Q: What does phonons alone in r2SCAN, at 300 K give for hexagonal Sc₂SbTe (P6₃/mmc)?
A: The electron λ_mfp (300 K, r2SCAN) is 6.1 nm.

Task: estimate the r²SCAN result for antiperovskite La3InN (Pm-3m).
Answer: 300 K resistivity of 8-nm-wide square nanowires from r2SCAN, corrected for spin-orbit interaction where applicable 56.9 micro-ohm cm, τ_Drude (300 K, r2SCAN, SOC-corrected where applicable) 13.0 fs, phonon-limited resistivity at 77 K from the Ziman formula (r2SCAN, including any spin-orbit correction) 6.79 micro-ohm cm, plasma frequency (r2SCAN, with any SOC correction) 3.08 eV, phonon-limited TCR at 300 K (r2SCAN, including any SOC correction) 0.365 % per K and ratio of worst-direction to best-direction resistivity in r2SCAN, after any SOC correction 1.00